Computed values

When bismuth at the titanium position in HfTi4N4 (space group I4/m) (1 in 16) is calculated with hybrid DFT (HSE06), the density of states within about 0.4 eV of the Fermi energy is 0.329 states/eV per atom. We ran DFT (r2SCAN) on a neutral vacant calcium site in CaFe2Al3 (space group Cmcm) (24-atom cell) and found that its density of states within about 0.4 eV of the Fermi energy is 0.540 states/eV per atom, its spin polarization around the Fermi energy is -19.48 %, its M_tot per cell is 11.46 μ_B and its maximum spin magnetic moment on a single atom is 1.769 μ_B. We ran DFT (PBEsol) on a neutral tin antisite on the zinc site in Ca2ZnSn (space group P4/mmm) (32-atom cell) and found that its density of states within about 0.4 eV of the Fermi energy is 0.442 states/eV per atom. We ran HISS on rhodium at the zirconium position in AlB2-type zirconium diboride (1 in 8) and found that its density of states within about 0.4 eV of the Fermi energy is 0.174 states/eV per atom. We ran mBEEF on HoFe3C2 (space group P6/mmm) and found that its density of states within about 0.4 eV of the Fermi energy is 0.644 states/eV per atom, its spin polarization around the Fermi energy is -40.02 % and its maximum spin magnetic moment on a single atom is 3.644 μ_B. We ran DFT (PBEsol) on RuIn2BiO8 (space group Cmmm) and found that its density of states within about 0.4 eV of the Fermi energy is 0.297 states/eV per atom, its spin polarization around the Fermi energy is 32.15 % and its maximum spin magnetic moment on a single atom is 0.543 μ_B. We ran HSEsol on Sr2TiPd3As4 (space group P-4m2) and found that its density of states within about 0.4 eV of the Fermi energy is 0.329 states/eV per atom. When Ge substituting for As in Cu3AsS4 (space group P-43m) (1 in 4) is calculated with DFT (PBEsol), the density of states within about 0.4 eV of the Fermi energy is 0.403 states/eV per atom. When TaW5Mo (space group Fmm2) is calculated with HSEsol, the density of states within about 0.4 eV of the Fermi energy is 0.332 states/eV per atom. When PtNi4CuAl6 (space group P4mm) is calculated with DFT (r2SCAN), the density of states within about 0.4 eV of the Fermi energy is 0.335 states/eV per atom. When Zn substituting for Ga in Sc3RuGa2Al3 (space group P31m) (1 in 6) is calculated with r2SCAN+SOC, the density of states within about 0.4 eV of the Fermi energy is 0.560 states/eV per atom. We ran mTASK on USiSe (space group I4/mmm) and found that its density of states within about 0.4 eV of the Fermi energy is 0.922 states/eV per atom, its spin polarization around the Fermi energy is 77.68 % and its maximum spin magnetic moment on a single atom is 2.112 μ_B.